Computed values

Formula; Space group; Theory; Remark; Formation energy [eV/atom]
La2OSeS; Pmn21; GGA-PBEsol; -; -2.7
SrPbLa4O8; Amm2; GGA-PBEsol; doubtful: it includes the strain energy of another functional's geometry; -2.9